Calculated properties

When a manganese dopant on a carbon site in 4H-silicon carbide [#186] (4H polytype, quasi-cubic (k) C site, charge +2, 3 unpaired electrons, Mn relaxed off the site, like an interstitial beside a vacancy, no free-carrier scattering, 1e20 defects/cm³, averaged over directions) is calculated with HSE06 (partly with r2SCAN force constants) + T-matrix and Boltzmann transport (remark: the same calculation in r2SCAN missed its lab check on dopants that give free carriers; the defect's scattering is probably a little low; leaves out scattering by the defect's spin or reorientation; from a small supercell, whose images affect the defect strongly), the lattice thermal conductivity at 200 K is 247 W/(m K), the lattice thermal conductivity at 400 K is 113 W/(m K) and the lattice thermal conductivity at 600 K is 79.5 W/(m K).